Relaxed structures from a DFT study of an ordered monolayer of the carboxylic acid C8H8O2 (R-COOH → RCOO* + H*, R = benzyl, H* on a surface anion) on bare rutile SnO2(110)

They can include metastable forms, forms that only their symmetry keeps from distorting, and reference structures, such as a clean host or a free molecule. Many lattices were held, and may come from another functional. Learned potentials proposed many of the starting structures, and made any amorphous part.

A slab (16 C, 16 H, 36 O and 16 Sn atoms), relaxed in rev-vdW-DF2 with the first 24 atoms held:
84
Lattice="5.2423 3.6658 0 -3.8451 5.4987 0 0 0 42" pbc="T T F"
O 0.697 4.582 1
O 3.318 6.415 1
Sn -0.614 3.666 2.164
Sn 2.007 5.498 2.164
O 0.594 1.937 2.285
O 3.216 3.77 2.285
O -1.823 5.394 2.286
O 0.799 7.226 2.286
Sn 2.619 1.833 2.57
Sn 5.24 3.666 2.57
O 0.697 4.582 3.616
O 3.318 6.415 3.616
O 2.619 1.833 4.556
O 5.24 3.666 4.556
Sn 0.696 4.582 5.634
Sn 3.317 6.415 5.634
O 0.139 2.589 5.745
O 2.76 4.421 5.745
O -1.367 4.743 5.744
O 1.254 6.576 5.744
Sn 1.308 0.917 5.898
Sn 3.93 2.749 5.898
O 2.619 1.833 7.166
O 5.24 3.666 7.166
O -1.89 2.702 7.796
O 0.731 4.537 7.797
Sn -0.596 3.64 9.121
O -1.773 5.324 9.138
Sn 2.029 5.475 9.122
O 0.849 7.158 9.143
Sn -3.821 5.465 9.234
Sn -1.199 7.294 9.235
O 0.585 1.956 9.282
O 3.204 3.786 9.284
O -1.95 2.793 10.493
O 0.668 4.628 10.482
O -3.718 5.317 11.3
O -1.092 7.132 11.308
O 0.199 2.52 12.384
O 2.819 4.355 12.376
Sn 0.757 4.512 12.549
Sn -1.857 2.673 12.58
Sn -2.488 6.334 12.61
Sn 0.136 8.171 12.593
O -1.303 4.662 12.824
O 1.321 6.496 12.829
O 2.562 1.911 13.968
O 5.222 3.663 13.969
H 2.038 2.68 14.395
H 4.657 4.433 14.367
O 1.067 4.011 14.571
O 3.782 5.681 14.584
H 0.993 6.678 15.44
H -0.529 5.788 15.572
C -1.288 2.592 15.793
C 1.216 4.601 15.776
C 0.469 5.898 16.019
O -1.72 3.701 16.068
H 0.558 1.704 16.362
O 1.929 4.045 16.606
H 4.383 4.321 16.564
C -0.487 1.68 16.727
H 1.697 7.995 17.263
C 0.366 6.312 17.47
C 1.058 7.432 17.945
H -0.999 4.727 18.006
C -0.518 1.994 18.203
H 1.564 2.56 18.305
H 2.655 5.094 18.448
C -0.433 5.588 18.367
C 0.643 2.405 18.868
C 3.555 5.453 18.949
C 0.976 7.813 19.292
H 1.53 8.688 19.64
C -0.508 5.96 19.715
C 0.2 7.069 20.182
C 0.631 2.625 20.252
C 3.546 5.669 20.332
H -1.129 5.374 20.396
H 1.548 2.951 20.747
H 2.623 5.502 20.892
C -0.538 2.424 20.988
H 0.143 7.358 21.235
H -0.546 2.595 22.068

A slab (16 C, 16 H, 36 O and 16 Sn atoms), relaxed in rev-vdW-DF2 with the first 24 atoms held:
84
Lattice="5.2423 3.6658 0 -3.8451 5.4987 0 0 0 42" pbc="T T F"
O 0.697 4.582 1
O 3.318 6.415 1
Sn -0.614 3.666 2.164
Sn 2.007 5.498 2.164
O 0.594 1.937 2.285
O 3.216 3.77 2.285
O -1.823 5.394 2.286
O 0.799 7.226 2.286
Sn 2.619 1.833 2.57
Sn 5.24 3.666 2.57
O 0.697 4.582 3.616
O 3.318 6.415 3.616
O 2.619 1.833 4.556
O 5.24 3.666 4.556
Sn 0.696 4.582 5.634
Sn 3.317 6.415 5.634
O 0.139 2.589 5.745
O 2.76 4.421 5.745
O -1.367 4.743 5.744
O 1.254 6.576 5.744
Sn 1.308 0.917 5.898
Sn 3.93 2.749 5.898
O 2.619 1.833 7.166
O 5.24 3.666 7.166
O 0.712 4.578 7.775
O 3.318 6.398 7.771
Sn -0.611 3.66 9.079
Sn 2.014 5.494 9.119
O 0.566 1.977 9.195
O 3.19 3.81 9.21
O -1.79 5.341 9.157
O 0.838 7.179 9.184
Sn -1.221 7.321 9.241
Sn -3.84 5.494 9.262
O -1.909 2.772 10.449
O 0.668 4.581 10.45
O -3.801 5.48 11.331
O -1.21 7.268 11.279
O 2.784 4.393 12.392
Sn 0.721 4.57 12.523
Sn 3.33 6.377 12.529
O 1.283 6.561 12.498
Sn 0.085 8.212 12.631
O 0.134 2.594 12.653
Sn -2.501 6.411 12.655
O -1.339 4.684 12.763
O 2.621 1.851 13.931
O 5.213 3.706 13.967
O 1.11 4.742 14.62
O 3.05 5.977 14.676
H -3.422 5.241 14.844
C 2.16 5.223 15.193
H -1.154 6.86 15.244
O -2.643 5.021 16.148
H -0.273 1.803 16.265
O -1.015 6.606 16.277
H 2.553 3.643 16.461
C 2.305 4.716 16.616
C -1.748 5.632 16.766
H 1.29 4.709 17.039
C -0.621 1.895 17.297
C 3.28 5.299 17.605
H 0.33 7.422 17.889
H -0.641 4.393 17.992
H 1.316 2.46 18.065
C -1.392 5.19 18.161
C 0.269 2.273 18.306
H -2.263 4.652 18.559
C 2.855 5.448 18.934
C 0.018 7.219 18.915
H 1.815 5.236 19.193
C -0.849 6.151 19.195
C -0.163 2.418 19.629
H 1.143 8.876 19.7
C -1.503 2.182 19.937
C 0.495 8.032 19.945
H 0.548 2.712 20.405
C -1.193 5.91 20.535
H -1.861 5.076 20.771
H 3.377 5.956 20.963
C 0.142 7.787 21.271
C -0.7 6.712 21.565
H 0.517 8.432 22.07
H -0.987 6.502 22.599

A slab (16 C, 16 H, 36 O and 16 Sn atoms), relaxed in rev-vdW-DF2 with the first 24 atoms held:
84
Lattice="-6.4663 3.6658 0 -5.2423 -3.6658 0 0 0 42" pbc="T T F"
O -7.167 -0.917 1
O -4.546 0.916 1
Sn -5.856 0 2.164
Sn -3.235 1.833 2.164
O -4.648 -1.729 2.285
O -9.686 -0.105 2.286
O -2.027 0.104 2.285
O -7.065 1.728 2.286
Sn -2.623 -1.833 2.57
Sn -0.002 0 2.57
O -7.167 -0.917 3.616
O -4.546 0.916 3.616
O -2.624 -1.833 4.556
O -0.003 0 4.556
Sn -7.167 -0.917 5.634
Sn -4.546 0.916 5.634
O -5.103 -1.077 5.745
O -9.231 -0.756 5.744
O -2.482 0.756 5.745
O -6.61 1.077 5.744
Sn -3.934 -2.749 5.898
Sn -1.313 -0.916 5.898
O -2.623 -1.833 7.166
O -0.002 0 7.166
O -7.163 -0.912 7.768
O -4.558 0.923 7.767
Sn -5.857 0.004 9.107
Sn -3.239 1.837 9.074
Sn -5.249 -3.661 9.244
O -4.678 -1.675 9.182
O -9.655 -0.142 9.205
O -2.063 0.151 9.178
O -7.036 1.682 9.189
Sn -2.624 -1.827 9.272
O -7.179 -0.938 10.436
O -4.527 0.93 10.439
O -5.27 -3.641 11.285
O -2.626 -1.804 11.346
O -6.633 1.098 12.424
O -5.1 -1.061 12.457
Sn -7.157 -0.902 12.501
Sn -4.579 0.93 12.514
Sn -3.959 -2.76 12.638
O -9.212 -0.77 12.649
Sn -1.298 -0.87 12.681
O -2.525 0.795 12.734
O -5.235 -3.638 13.966
O -9.061 1.776 13.971
O -6.845 -0.611 14.608
O -4.96 0.71 14.639
H -2.994 -1.614 14.859
C -5.955 0.109 15.184
H -11.375 0.062 15.449
H -7.679 -1.976 16.147
O -3.751 -1.621 16.266
O -11.084 -0.036 16.457
H -6.908 1.212 16.638
C -6.161 0.386 16.651
C -3.954 -2.664 16.921
H -5.242 0.838 17.043
C -7.471 -1.785 17.2
C -6.674 -0.695 17.582
H -3.383 0.19 17.84
H -9.01 0.056 18.13
C -2.791 1.046 18.171
C -9.786 0.832 18.285
H -2.791 -1.896 18.506
H -6.393 2.445 18.527
C -6.423 -0.502 18.951
H -5.77 0.317 19.265
C -10.614 0.417 19.481
C -2.601 1.299 19.53
C -6.227 2.976 19.464
C -7.022 -1.309 19.918
H -3.076 0.666 20.284
H -7.504 1.669 20.605
C -6.86 2.551 20.633
C -3.968 -2.562 20.69
H -3.313 -1.686 20.715
H -6.832 -1.118 20.977
C -6.661 3.231 21.836
C -4.604 -2.981 21.859
H -7.154 2.89 22.75
H -4.445 -2.432 22.79

A slab (16 C, 16 H, 52 O and 24 Sn atoms), relaxed in rev-vdW-DF2 with the first 36 atoms held:
108
Lattice="-9.0874 1.8329 0 1.2239 -7.3316 0 0 0 42" pbc="T T F"
O -0.701 -4.583 1
O -7.167 -0.917 1
O -4.546 0.916 1
Sn -2.011 -5.499 2.164
Sn 0.61 -3.666 2.164
Sn -5.856 0 2.164
O -5.841 -5.604 2.286
O -3.22 -3.771 2.286
O -7.269 -3.562 2.285
O -0.599 -1.938 2.286
O -4.648 -1.729 2.285
O -2.027 0.104 2.285
Sn -5.245 -3.666 2.57
Sn -2.623 -1.833 2.57
Sn -0.002 0 2.57
O -0.701 -4.583 3.616
O -7.167 -0.917 3.616
O -4.546 0.916 3.616
O -5.245 -3.666 4.556
O -2.624 -1.833 4.556
O -0.003 0 4.556
Sn -0.701 -4.582 5.634
Sn -7.167 -0.917 5.634
Sn -4.546 0.916 5.634
O -1.258 -6.576 5.745
O -2.765 -4.422 5.744
O -7.725 -2.91 5.745
O -0.144 -2.589 5.744
O -5.103 -1.077 5.745
O -6.61 1.077 5.744
Sn -6.555 -4.582 5.898
Sn -3.934 -2.749 5.898
Sn -1.313 -0.916 5.898
O -5.245 -3.666 7.166
O -2.623 -1.833 7.166
O -0.002 0 7.166
O -3.336 -6.398 7.769
O -0.71 -4.563 7.77
O -7.184 -0.896 7.776
Sn -2.016 -5.493 9.095
Sn 0.604 -3.655 9.098
O -4.693 -1.68 9.135
Sn -5.864 0.004 9.092
O -2.061 0.161 9.145
O -5.817 -5.64 9.243
O -3.197 -3.816 9.196
O -7.304 -3.509 9.186
O -0.569 -1.971 9.21
Sn -2.635 -1.823 9.238
Sn 1.209 -7.319 9.26
Sn -5.249 -3.654 9.261
O -0.677 -4.596 10.436
O -4.542 0.88 10.435
O -7.149 -0.937 10.468
O 1.187 -7.303 11.336
O -5.299 -3.547 11.333
O -2.69 -1.766 11.259
O -2.807 -4.398 12.377
O -1.255 -6.546 12.491
Sn -3.315 -6.386 12.505
Sn -0.754 -4.554 12.509
O -0.156 -2.596 12.496
Sn -7.188 -0.886 12.541
Sn -6.571 -4.548 12.616
O -6.597 1.117 12.565
Sn -3.915 -2.693 12.683
Sn -1.377 -0.933 12.656
O -7.779 -2.881 12.764
O -5.148 -1.012 12.754
O -2.601 -1.856 13.947
O -5.25 -3.679 13.995
O -9.051 1.778 14.009
H -8.547 1.043 14.463
O -3.019 -6.052 14.616
O -1.1 -4.772 14.642
O -7.529 -0.499 14.629
H -5.731 -3.059 14.656
C -2.061 -5.422 15.193
O -6.553 -2.238 15.714
C -7.315 -1.252 15.679
H -4.235 -0.646 16.029
H -7.143 -5.433 16.562
H 0.005 -2.332 16.632
C -2.077 -5.463 16.704
C -3.492 -0.672 16.828
C -8.069 -0.815 16.927
H -3.111 -5.24 17.022
H -3.622 -2.806 17.044
H -1.411 -4.676 17.084
C -6.399 -5.679 17.326
C -2.891 0.516 17.264
C -3.146 -1.891 17.406
H -8.146 -1.693 17.587
C -7.355 0.314 17.644
H -5.973 -3.61 17.732
C -5.752 -4.645 18.005
C -0.707 -6.876 18.282
C -2.204 -1.942 18.438
H -0.217 -5.957 18.62
C -6.418 0.029 18.645
H -1.942 -2.898 18.9
H -6.192 -1.013 18.893
C -1.594 -0.764 18.875
C -4.833 -4.94 19.016
C -5.775 1.061 19.332
H -4.334 -4.129 19.554
H -0.841 -0.792 19.666
H -5.048 0.821 20.112

A slab (16 C, 16 H, 52 O and 24 Sn atoms), relaxed in rev-vdW-DF2 with the first 36 atoms held:
108
Lattice="-9.0874 1.8329 0 1.2239 -7.3316 0 0 0 42" pbc="T T F"
O -0.701 -4.583 1
O -7.167 -0.917 1
O -4.546 0.916 1
Sn -2.011 -5.499 2.164
Sn 0.61 -3.666 2.164
Sn -5.856 0 2.164
O -5.841 -5.604 2.286
O -3.22 -3.771 2.286
O -7.269 -3.562 2.285
O -0.599 -1.938 2.286
O -4.648 -1.729 2.285
O -2.027 0.104 2.285
Sn -5.245 -3.666 2.57
Sn -2.623 -1.833 2.57
Sn -0.002 0 2.57
O -0.701 -4.583 3.616
O -7.167 -0.917 3.616
O -4.546 0.916 3.616
O -5.245 -3.666 4.556
O -2.624 -1.833 4.556
O -0.003 0 4.556
Sn -0.701 -4.582 5.634
Sn -7.167 -0.917 5.634
Sn -4.546 0.916 5.634
O -1.258 -6.576 5.745
O -2.765 -4.422 5.744
O -7.725 -2.91 5.745
O -0.144 -2.589 5.744
O -5.103 -1.077 5.745
O -6.61 1.077 5.744
Sn -6.555 -4.582 5.898
Sn -3.934 -2.749 5.898
Sn -1.313 -0.916 5.898
O -5.245 -3.666 7.166
O -2.623 -1.833 7.166
O -0.002 0 7.166
O -3.334 -6.4 7.77
O -0.709 -4.566 7.77
O -7.181 -0.898 7.777
Sn -2.016 -5.494 9.099
Sn 0.603 -3.655 9.097
O -4.693 -1.68 9.141
Sn -5.862 0.005 9.094
O -5.817 -5.64 9.237
O -3.197 -3.816 9.194
O -7.305 -3.509 9.191
O -0.568 -1.97 9.204
Sn -2.634 -1.824 9.235
O -2.06 0.161 9.153
Sn 1.21 -7.32 9.259
Sn -5.248 -3.654 9.26
O -0.683 -4.588 10.439
O -4.545 0.887 10.441
O -7.153 -0.933 10.467
O 1.2 -7.314 11.334
O -5.291 -3.557 11.329
O -2.68 -1.781 11.255
O -2.804 -4.406 12.422
O -1.248 -6.549 12.465
Sn -3.309 -6.396 12.516
Sn -0.749 -4.562 12.514
O -0.158 -2.603 12.505
Sn -7.187 -0.888 12.539
Sn -6.564 -4.552 12.616
Sn -1.371 -0.935 12.649
O -6.589 1.115 12.575
Sn -3.913 -2.692 12.676
O -5.148 -1.019 12.733
O -7.775 -2.886 12.756
O -2.612 -1.829 13.941
O -5.247 -3.675 13.99
O -9.049 1.776 14.008
H -8.544 1.045 14.464
O -2.972 -6.133 14.643
H -5.736 -3.051 14.65
O -7.523 -0.506 14.619
O -1.075 -4.821 14.652
C -2.015 -5.495 15.212
O -6.544 -2.251 15.692
C -7.317 -1.274 15.661
H -3.484 -3.444 15.8
H -7.388 -5.521 16.632
H -0.04 -2.445 16.588
C -1.994 -5.543 16.729
C -3.01 -3.226 16.758
H -3.862 -1.255 16.852
C -8.104 -0.878 16.898
H -1.019 -5.965 17.03
H -2.785 -6.236 17.059
C -6.604 -5.732 17.366
C -2.197 -4.185 17.368
C -3.228 -1.987 17.359
H -8.156 -1.761 17.549
C -7.455 0.275 17.63
H -6.272 -3.647 17.791
C -5.991 -4.673 18.039
C -1.618 -3.892 18.609
C -2.641 -1.697 18.593
C -6.456 0.029 18.583
H -6.155 -1.002 18.794
C -5.008 -4.928 18.997
H -0.98 -4.635 19.099
H -2.807 -0.726 19.068
C -1.838 -2.656 19.22
C -5.854 1.087 19.267
H -4.524 -4.099 19.519
H -5.084 0.881 20.016
H -1.37 -2.435 20.182

A slab (16 C, 16 H, 52 O and 24 Sn atoms), relaxed in rev-vdW-DF2 with the first 36 atoms held:
108
Lattice="7.8635 5.4987 0 -3.8451 5.4987 0 0 0 42" pbc="T T F"
O 0.697 4.582 1
O 3.318 6.415 1
O 5.939 8.248 1
Sn -0.614 3.666 2.164
Sn 2.007 5.498 2.164
Sn 4.628 7.331 2.164
O 0.594 1.937 2.285
O 3.216 3.77 2.285
O -1.823 5.394 2.286
O 5.837 5.603 2.285
O 0.799 7.226 2.286
O 3.42 9.059 2.286
Sn 2.619 1.833 2.57
Sn 5.24 3.666 2.57
Sn 7.861 5.499 2.57
O 0.697 4.582 3.616
O 3.318 6.415 3.616
O 5.939 8.248 3.616
O 2.619 1.833 4.556
O 5.24 3.666 4.556
O 7.861 5.499 4.556
Sn 0.696 4.582 5.634
Sn 3.317 6.415 5.634
Sn 5.939 8.248 5.634
O 0.139 2.589 5.745
O 2.76 4.421 5.745
O -1.367 4.743 5.744
O 5.381 6.254 5.745
O 1.254 6.576 5.744
O 3.875 8.409 5.744
Sn 1.308 0.917 5.898
Sn 3.929 2.749 5.898
Sn 6.551 4.582 5.898
O 2.619 1.833 7.166
O 5.24 3.666 7.166
O 7.861 5.499 7.166
O 0.696 4.592 7.772
O 3.315 6.425 7.78
O 5.929 8.25 7.77
Sn -0.615 3.669 9.09
Sn 2.013 5.505 9.11
Sn 4.62 7.329 9.102
Sn 2.62 1.841 9.236
O 0.556 1.982 9.171
O 3.189 3.826 9.151
O -1.797 5.349 9.195
O 5.802 5.645 9.205
O 0.837 7.183 9.176
O 3.447 9.018 9.224
Sn 5.234 3.664 9.259
Sn 7.859 5.504 9.253
O 0.716 4.575 10.438
O 5.93 8.232 10.429
O 3.33 6.41 10.494
O 2.628 1.887 11.257
O 5.195 3.658 11.326
O 7.838 5.525 11.327
O -1.375 4.752 12.409
O 0.12 2.584 12.452
Sn -1.914 2.774 12.489
Sn 0.683 4.577 12.511
Sn 1.349 0.957 12.614
Sn 6.525 4.583 12.598
Sn 3.308 6.431 12.6
O 1.251 6.555 12.604
O 3.898 8.423 12.632
Sn 3.88 2.72 12.713
O 2.733 4.453 12.702
O 5.386 6.3 12.709
O 2.577 1.808 13.945
O 5.252 3.68 13.955
O 7.846 5.514 13.99
O -1.612 3.1 14.635
O 0.347 4.314 14.634
H 4.801 4.311 14.7
O 3.164 6.67 14.707
H 4.382 10.423 14.678
C -0.615 3.689 15.201
O 4.266 4.99 15.783
C 3.522 6.005 15.756
H -1.085 6.21 15.799
H 2.575 8.94 15.935
C -0.573 3.616 16.713
H 7.154 5.668 16.784
C -0.726 6.158 16.831
C 3.176 9.013 16.842
H 1.862 6.575 16.935
H 3.011 2.802 17.039
H 0.256 2.924 16.96
H -1.507 3.143 17.059
C 2.954 6.5 17.075
C 3.592 10.257 17.324
C -0.361 4.939 17.418
C -0.585 7.357 17.535
C 3.486 7.837 17.539
H 3.157 5.73 17.831
C 4.33 10.342 18.508
C 0.147 4.944 18.723
C 4.233 7.93 18.72
C -0.091 7.352 18.841
H -3.199 5.814 18.883
H 0.445 4 19.19
C 4.65 9.175 19.204
H 4.479 7.02 19.275
H 3.88 2.792 19.387
C 0.275 6.14 19.433
H 5.231 9.232 20.128
H 0.678 6.127 20.449

A slab (8 C, 8 H, 34 O and 16 Sn atoms), relaxed in rev-vdW-DF2 with the first 24 atoms held:
66
Lattice="5.2423 3.6658 0 -3.8451 5.4987 0 0 0 42" pbc="T T F"
O 0.697 4.582 1
O 3.318 6.415 1
Sn -0.614 3.666 2.164
Sn 2.007 5.498 2.164
O 0.594 1.937 2.285
O 3.216 3.77 2.285
O -1.823 5.394 2.286
O 0.799 7.226 2.286
Sn 2.619 1.833 2.57
Sn 5.24 3.666 2.57
O 0.697 4.582 3.616
O 3.318 6.415 3.616
O 2.619 1.833 4.556
O 5.24 3.666 4.556
Sn 0.696 4.582 5.634
Sn 3.317 6.415 5.634
O 0.139 2.589 5.745
O 2.76 4.421 5.745
O -1.367 4.743 5.744
O 1.254 6.576 5.744
Sn 1.308 0.917 5.898
Sn 3.93 2.749 5.898
O 2.619 1.833 7.166
O 5.24 3.666 7.166
O 0.708 4.587 7.768
O 3.31 6.403 7.764
Sn -0.611 3.663 9.061
Sn 2.007 5.494 9.11
O 0.561 1.98 9.172
O 3.189 3.815 9.208
O -1.795 5.339 9.164
O 0.84 7.184 9.201
Sn -1.225 7.324 9.238
Sn 0.003 0.002 9.28
O -1.896 2.76 10.423
O 0.669 4.568 10.445
O -1.242 7.286 11.265
O 0.032 0.024 11.371
O 2.762 4.405 12.425
O 1.276 6.569 12.436
Sn 0.709 4.584 12.526
Sn 3.328 6.38 12.473
Sn 0.055 8.208 12.625
O 0.127 2.608 12.705
O -1.351 4.685 12.741
Sn -2.48 6.437 12.711
O 5.183 3.708 14.004
O -1.175 7.333 13.957
O 2.971 6.135 14.593
O 1.038 4.891 14.686
H -3.575 5.113 14.825
C 1.975 5.597 15.191
H -1.428 4.122 15.984
H -1.523 6.545 16.425
C -2.251 4.523 16.58
C 1.935 5.856 16.691
C -2.288 5.894 16.856
C 1.964 7.337 17.031
H 1.043 5.377 17.116
H 2.829 5.354 17.103
C 0.524 0.928 17.632
H 0.493 2.001 17.842
C 0.939 7.885 17.812
C 4.772 3.748 18.126
H 0.139 7.237 18.181
H 3.974 4.146 18.757

A slab (8 C, 8 H, 34 O and 16 Sn atoms), relaxed in rev-vdW-DF2 with the first 24 atoms held:
66
Lattice="-6.4663 3.6658 0 -5.2423 -3.6658 0 0 0 42" pbc="T T F"
O -7.167 -0.917 1
O -4.546 0.916 1
Sn -5.856 0 2.164
Sn -3.235 1.833 2.164
O -4.648 -1.729 2.285
O -9.686 -0.105 2.286
O -2.027 0.104 2.285
O -7.065 1.728 2.286
Sn -2.623 -1.833 2.57
Sn -0.002 0 2.57
O -7.167 -0.917 3.616
O -4.546 0.916 3.616
O -2.624 -1.833 4.556
O -0.003 0 4.556
Sn -7.167 -0.917 5.634
Sn -4.546 0.916 5.634
O -5.103 -1.077 5.745
O -9.231 -0.756 5.744
O -2.482 0.756 5.745
O -6.61 1.077 5.744
Sn -3.934 -2.749 5.898
Sn -1.313 -0.916 5.898
O -2.623 -1.833 7.166
O -0.002 0 7.166
O -7.165 -0.929 7.772
O -4.545 0.927 7.771
Sn -5.854 0 9.078
Sn -3.234 1.83 9.111
O -4.67 -1.68 9.191
O -9.645 -0.151 9.185
O -2.066 0.144 9.19
O -7.039 1.677 9.189
Sn -6.467 3.664 9.234
Sn -9.088 1.829 9.277
O -7.14 -0.914 10.447
O -4.569 0.912 10.449
O -0.003 -0.001 11.259
O -9.089 1.815 11.365
Sn -7.158 -0.945 12.515
O -9.215 -0.745 12.485
O -2.497 0.744 12.46
Sn -4.542 0.949 12.524
Sn -3.985 -2.777 12.666
O -5.1 -1.027 12.726
O -6.598 1.033 12.697
Sn -7.746 2.761 12.652
O -0.029 -0.003 13.93
O -9.065 1.772 14.006
O -7.482 -1.152 14.655
O -4.118 1.175 14.699
H -2.939 -1.468 14.823
C -8.449 -1.761 15.229
H -5.928 2.63 16.285
H -5.886 -2.537 16.357
C -10.643 -0.142 16.628
C -4.845 -2.588 16.673
C -8.548 -1.519 16.732
C -9.279 -0.209 16.924
C -4.164 -1.427 17.04
H -4.702 -0.477 17.053
H -7.538 -1.459 17.158
H -3.858 1.324 17.201
C -8.594 0.956 17.289
C -2.802 -1.488 17.359
H -7.523 0.909 17.507
H -2.257 -0.588 17.654

A slab (8 C, 8 H, 34 O and 16 Sn atoms), relaxed in rev-vdW-DF2 with the first 24 atoms held:
66
Lattice="5.2423 3.6658 0 -3.8451 5.4987 0 0 0 42" pbc="T T F"
O 0.697 4.582 1
O 3.318 6.415 1
Sn -0.614 3.666 2.164
Sn 2.007 5.498 2.164
O 0.594 1.937 2.285
O 3.216 3.77 2.285
O -1.823 5.394 2.286
O 0.799 7.226 2.286
Sn 2.619 1.833 2.57
Sn 5.24 3.666 2.57
O 0.697 4.582 3.616
O 3.318 6.415 3.616
O 2.619 1.833 4.556
O 5.24 3.666 4.556
Sn 0.696 4.582 5.634
Sn 3.317 6.415 5.634
O 0.139 2.589 5.745
O 2.76 4.421 5.745
O -1.367 4.743 5.744
O 1.254 6.576 5.744
Sn 1.308 0.917 5.898
Sn 3.93 2.749 5.898
O 2.619 1.833 7.166
O 5.24 3.666 7.166
O -1.919 2.764 7.767
O 0.682 4.582 7.773
Sn -0.618 3.669 9.115
Sn 2.007 5.502 9.067
Sn 2.619 1.841 9.236
O 0.555 1.981 9.197
O 3.187 3.824 9.153
O -1.798 5.349 9.214
O 0.834 7.185 9.183
Sn 5.233 3.667 9.277
O 0.732 4.587 10.448
O 3.299 6.393 10.437
O 2.627 1.888 11.262
O 5.187 3.662 11.367
O -1.364 4.752 12.392
O 0.119 2.585 12.484
Sn -1.918 2.774 12.502
Sn 0.696 4.579 12.52
Sn 1.338 0.942 12.612
Sn 3.873 2.725 12.711
O 2.756 4.475 12.748
O 1.28 6.561 12.709
O 2.577 1.802 13.939
O -3.827 5.497 14.04
O 0.348 4.369 14.629
H -3.393 4.853 14.642
O -1.636 3.201 14.663
C -0.644 3.814 15.209
H -1.128 6.489 16.057
C -0.644 3.87 16.727
C -0.398 6.381 16.865
H 3.707 3.014 17.038
H -0.102 2.964 17.059
H -1.685 3.748 17.068
C 0.001 5.109 17.303
C 0.18 7.531 17.403
C 0.991 5.014 18.287
C 1.159 7.427 18.397
H 1.322 4.028 18.627
C 1.563 6.165 18.837
H 1.607 8.327 18.826
H 2.331 6.073 19.608
